DFT results

monoclinic Ca3Ir2Si4 (C2/m), neutral iridium self-interstitial (Ir(i)), 27-atom cell
functional: GGA-PBEsol
N(E) within ~0.4 eV of E_F: 0.374 states/eV per atom

ScZrSnC (P63mc), (11-20) surface, 8.3 Å film
functional: HSE06 hybrid DFT
remark: doubtful: it includes the strain energy of another functional's geometry
surface energy: 1.94 J/m2

tetragonal NbVCu2Ge4 (P4mm)
functional: GGA-PBEsol
N(E) within ~0.4 eV of E_F: 0.318 states/eV per atom

hexagonal Hf6Si2P (P-62m)
functional: GGA-PBEsol
lowest Γ-point phonon frequency excluding acoustic modes (imaginary reported as negative): 104.3 cm-1

orthorhombic Cd4HgS4Te (Imm2), (100) surface plane, 8.5 Å film
functional: r2SCAN meta-GGA
calculated lowest direct bandgap: 1.217 eV

monoclinic Pd8Cd5Au3Bi2 (Cm)
functional: GGA-PBEsol
average distance between Au and its 12 nearest neighbours: 2.907 Å
average distance between Cd and its 12 nearest neighbours: 2.906 Å

gamma-TiAl (P4/mmm), Mn substituting for Al, 1 in 16
functional: r2SCAN meta-GGA
unit cell dimension a: 2.814 Å
unit cell dimension c: 4.008 Å
average bond length at the dopant site (12 nearest neighbors): 2.740 Å
per-atom volume change ΔV/V_0: -1.171 %

triclinic ZrTaSnTe6 (P1)
functional: rVV10
calculated energy band gap: 0.00 eV

tetragonal Ca4Cd3HgGe4 (I-42m)
functional: PET-OMat-S (machine-learned potential)
cell volume per atom: 24.5 A^3/atom

HfZr3Ta2N6 (Cm), neutral Zr-on-Ta antisite (site 2 of 2), 36-atom cell
functional: HSE06 hybrid DFT
N(E) within ~0.4 eV of E_F: 0.264 states/eV per atom

Mg8LaZn4 (C2/m), Al substituting for Mg (12-fold site), 1 in 16
functional: vdW-DF
N(E) within ~0.4 eV of E_F: 0.356 states/eV per atom

Ru3NiAl4 (Pmmm), Co substituting for Ni, 25% Co
functional: r2SCAN meta-GGA
N(E) within ~0.4 eV of E_F: 0.593 states/eV per atom